[r2SCAN] AsSc3Te2 (010) surface (space group C2/c), d_slab = 6.0 Å: surface energy = 1.17 J/m2
[r2SCAN] Ga2PSb (010) surface (space group C2/m), d_slab = 3.7 Å: surface energy = 0.39 J/m2